crystal & symmetry & method & result \\
\hline
V$_{4}$BaCs$_{2}$O$_{12}$ & P4/mmm & PBE+U & highest spin magnetic moment among all atomic sites 0.000 Bohr magnetons \\
PtZnSe$_{2}$ & P$\bar{3}$m1 & DFT (PBE) & density of states N(E) averaged over approximately E$_{F}$ ± 0.2 eV 0.518 states/eV per atom; ⟨v$_{F}$⟩ 5.087 10⁵ m/s \\
Ga$_{5}$PbP$_{4}$ & R3m & RPBE & heat of formation -0.25 eV per atom \\
Sn2SeTe & R-3m & DFT (PBE) & C44 43.47 GPa; isotropic Poisson ratio (VRH) 0.237; polycrystalline longitudinal sound velocity 3.672 km/s; transverse wave speed c$_{T}$ in a polycrystalline solid 2.155 km/s; elastic Debye temperature θ$_{D}$ 228.7 K \\